compound  space group  system  method  remark  bulk modulus B [GPa]
NaYIn2Br6  R3  -  DFT (PBEsol)  -  16
Ni$_{5}$PbSi  P4/mmm  -  SevenNet-l3i5 (machine-learned potential)  -  141
MnAlB  C2/m  -  HSE06 hybrid DFT  -  205
LaSr$_{3}$Pd  I4mm  -  r2SCAN meta-GGA  -  17
Co$_{3}$NP  Cmcm  -  MACE-MPA-0 (machine-learned potential)  -  122
V$_{4}$AuAlB$_{2}$  P$\bar{6}$m2  cell parameters taken from V$_{4}$AuAlC$_{2}$  r2SCAN meta-GGA  -  210
V3CuN  Pm-3m  -  r2SCAN meta-GGA  -  232
Lu$_{4}$NO$_{3}$  Pm$\bar{3}$m  -  r2SCAN meta-GGA  -  170
Hf$_{2}$MoCd  P4/mmm  -  DFT (PBEsol)  -  127
CoIn$_{2}$  Fm$\bar{3}$m  cell parameters taken from PdIn$_{2}$  PET-OMat-S (machine-learned potential)  -  42
Sn$_{2}$HgS$_{3}$  I4/mmm  -  rVV10  -  57
Ta$_{3}$Ag$_{2}$  I4/mmm  -  MACE-MPA-0 (machine-learned potential)  -  120
Ir$_{2}$Pt$_{7}$  P$\bar{3}$1m  -  r2SCAN meta-GGA  -  294
ZrIrCuIn  F-43m  -  vdW-DF-C09  -  173
AgFeSnSe$_{4}$  Imma  -  PET-OMat-S (machine-learned potential)  -  58
Cd$_{6}$S$_{3}$Se$_{2}$Te  R3m  -  MACE-MPA-0 (machine-learned potential)  -  42
SrAsF  Cmcm  -  SevenNet-l3i5 (machine-learned potential)  doubtful: it relaxed to a cell whose proportions differ from the given one's by over 8%  49
Hf8FeCoZn2  I4/mmm  -  PET-OMat-S (machine-learned potential)  -  115
TiV$_{2}$W  Immm  -  DFT (PBEsol)  -  193
B6PAs3Sb2  P3m1  -  PET-OMat-S (machine-learned potential)  -  119
Cu2 S2 Se2 Ti1 Zn1  #42  -  r2SCAN meta-GGA  -  76
TaTiW$_{4}$  C2/m  -  PET-MAD-S 1.6 (machine-learned potential)  -  198
ZrFeNi6  P4/mmm  -  DFT (PBEsol)  -  204
Ta$_{2}$RuGe$_{2}$  P4/mbm  cell parameters taken from Hf$_{2}$RuGe$_{2}$  PET-OMat-S (machine-learned potential)  -  138
LiZn$_{2}$ScO$_{4}$  Aem2  -  MACE-MPA-0 (machine-learned potential)  -  103
C$_{6}$N$_{4}$  P$\bar{4}$3m  -  PET-OMat-S+D3(BJ) (machine-learned potential)  -  291
Sc$_{6}$ZrNb  Pmm2  -  MACE-MPA-0 (machine-learned potential)  -  67
Mn$_{4}$C  Pm$\bar{3}$m  -  r2SCAN meta-GGA  doubtful  116
ordered CdSe$_{0.8}$Te$_{0.2}$  R3m  -  Stillinger-Weber (force field)  -  50
FeCo$_{2}$InN  P4/mmm  -  HSE06 hybrid DFT  doubtful  185
Cr$_{2}$MoCo$_{5}$  Cmmm  -  SevenNet-0 (machine-learned potential)  -  193
Ga3AlBSb5  R3m  -  PET-OMat-S (machine-learned potential)  -  51